{"formula": "rhombohedral FeZnC2O6", "sg": "R-3, No. 148", "xc": "PET-OMat-S (machine-learned potential)", "remark": "without LO-TO splitting", "highest-frequency Γ mode without LO–TO splitting [1/cm]": 1372}
{"formula": "Ca4As2Se", "sg": "P-6m2", "xc": "HSE03", "calculated minimum direct energy gap [eV]": 0.679}
{"formula": "trigonal ReNb3S4Se4", "sg": "P3m1, No. 156", "case": "at a pressure of 4 GPa", "xc": "LDA", "net magnetic moment μ [μB per atom]": 0.01}
{"formula": "trigonal hafnium vanadium nitride (HfV2N3)", "sg": "P-3m1, No. 164", "case": "keeping the HfZr2N3 lattice", "xc": "PBEsol", "net magnetic moment μ [μB per atom]": 0.16}
{"formula": "trigonal Ge4SiC3", "sg": "P3m1, No. 156", "xc": "LDA", "remark": "doubtful: it includes the strain energy of another functional's geometry", "heat of formation [eV per atom]": 0.77}
{"formula": "orthorhombic barium yttrium manganese oxide (BaY2MnO5)", "sg": "Immm, No. 71", "xc": "r2SCAN", "remark": "doubtful: it includes the strain energy of another functional's geometry", "heat of formation [eV per atom]": -3.21}
{"formula": "monoclinic Ni3PtGe2Si2", "sg": "Pm, No. 6", "xc": "PBEsol", "unit-cell parameter a [Å]": 5.320, "lattice parameter b [Å]": 3.456, "c [Å]": 5.774, "density ρ [g/cm^3]": 8.957, "nearest-neighbor distance averaged over all atoms [Å]": 2.327, "conventional unit cell angle β [°]": 90.39}
{"formula": "YInN2", "sg": "I41/amd", "xc": "PBEsol", "hole effective mass mh* harmonically averaged over directions [m_0]": 0.625}
{"formula": "orthorhombic Si2GeO6", "sg": "C222, No. 21", "case": "+2.25% (001) biaxial strain, out-of-plane dimension fixed", "xc": "PBEsol", "nearest-neighbor distance averaged over all atoms [Å]": 1.646, "minimum distance from Ge to its nearest neighbors [Å]": 1.747, "first-shell Ge bond distance (max.) [Å]": 1.747}
{"formula": "Ir2PtNiSi4", "sg": "Pm", "xc": "SevenNet-0 (machine-learned potential)", "shear modulus (VRH average) [GPa]": 39.22, "E_Hill [GPa]": 108.4}
{"formula": "GeS", "sg": "Pnma", "case": "on the lattice of GeSe", "measured": "unstrained GeS (orthorhombic, Pnma): band gap = 1.8 eV", "xc": "HSE06", "calculated electronic band gap [eV]": 2.09}
{"formula": "monoclinic potassium iron oxide (K4FeO3)", "sg": "C2/m, No. 12", "xc": "PBE+U", "net magnetic moment μ [μB per atom]": 0.50}